Simulation summary

Formula & Case & Method & Remark & Result \\
\hline
MoOBr3 adsorbed on Mo(111) & - & r2SCAN+rVV10//rev-vdW-DF2 & the same calculation in rev-vdW-DF2 missed its lab check on binding energies; some starts fell apart, so it may be short-lived & harmonic free energy of adsorption at 10 Pa (200 °C) -4.61 eV; harmonic free energy of adsorption at 10 Pa (300 °C) -4.31 eV; harmonic free energy of adsorption at 10 Pa (400 °C) -4.01 eV \\
hexagonal La$_2$O$_3$ & substitutional fluorine impurity at the oxygen site, charge 0, spin 1/2, on the O site with 6 La at a mean 2.73 Å, about C3v symmetry, nucleus: La with 6 O at 2.33 to 2.79 Å and 1 F at 2.79 Å, 3.73 Å from the atom with the most spin, mean of 3 alike & r2SCAN on HSE06 geometries & this charge is never the stable one; the defect's images may have set the spin's place & net spin on the atom (in its Voronoi cell) 0.054 electrons \\
α-quartz SiO$_2$ & substitutional carbon impurity at the oxygen site, total magnetic moment 0 μB for q = +2 and 1 μB for q = +1 & r²SCAN & one charge is never the lowest (negative U); this method missed its lab check & transition level above valence band (+2/+1) 1.34 eV; transition level below conduction band (+2/+1) 5.27 eV \\
the Σ15 (5-12)[11-2] symmetric tilt grain boundary in diamond-cubic Si & - & GGA-PBEsol & not checked against measurements; may depend on the cell's size & work of separation 2.21 J/m² \\